{"formula": "reduced-density amorphous InGaZnO4 (ρ = 5.53 g cm⁻³)", "case": "Zn atom (bonded to 3 O; to 4 O without the defect; 2.13 Å from the defect) at an O vacancy (charge +2; the missing O was bonded to 2 Ga and 3 Zn; nearest metals Zn at 2.1 Å, Ga at 2.2 Å, Zn at 2.4 Å, Zn at 2.4 Å and Ga at 2.8 Å)", "xc": "LAK on r²SCAN geometries", "remark": "such values missed their lab check; a learned potential made the glass; includes a lasting rearrangement of the glass", "quadrupole coupling C_Q of ⁶⁷Zn [MHz]": 49.0}